DFT results

CeLuSe2 in R-3m | DFT (r2SCAN) | formation energy from the elements: -1.98 eV atom⁻¹
monoclinic RbZn(HSeO₃)₂Cl in P2/c | DFT (r2SCAN) | formation energy from the elements: -1.23 eV atom⁻¹